DFT results

At the DFT (r2SCAN) level, Rh5TiCa2Si2 [P4/mbm, no. 127] shows a volume-normalised absorption cross-section of a small spherical particle in water over 400–700 nm of 15 μm²/μm³ and a volume-normalised absorption cross-section of a small spherical particle in water over 700–1350 nm of 6.5 μm²/μm³.

According to DFT (r2SCAN), Al3IrLa2 [P63/mmc, no. 194] has a volume-normalised absorption cross-section of a small spherical particle in water over 400–700 nm of 12 μm²/μm³ and a volume-normalised absorption cross-section of a small spherical particle in water over 700–1350 nm of 3.6 μm²/μm³.

According to DFT (r2SCAN), Zn3PtY4 [P4/mmm, no. 123] has a volume-normalised absorption cross-section of a small spherical particle in water over 400–700 nm of 19 μm²/μm³ and a volume-normalised absorption cross-section of a small spherical particle in water over 700–1350 nm of 7.0 μm²/μm³.

At the DFT (r2SCAN) level, CaAg4Ge2 [Cmmm] shows a volume-normalised absorption cross-section of a small spherical particle in water over 400–700 nm of 22 μm²/μm³ and a volume-normalised absorption cross-section of a small spherical particle in water over 700–1350 nm of 7.3 μm²/μm³.